DFT results

Formula; Space group; Case; Theory; Remark; Result
Ti adatom on the Al termination of DO22 Al3Ti(101); -; lowest-energy termination, no surface reconstruction; GGA-PBEsol; "not checked against measurements; its lowest form is Ti on Al's site plus Al adatom; may include the magnetism of the slab's underside; uses lower magnetic states in which it wasn't relaxed"; effective formation energy, measured from the perfectly stoichiometric bulk crystal at 300 °C 1.50 eV
TiSi; Pnma; Si vacancy; r²SCAN; "this method missed its lab check on diffusion in compounds; uses lower magnetic states in which it wasn't relaxed"; effective energy of formation of the defect at 300 °C, stoichiometric crystal 2.31 eV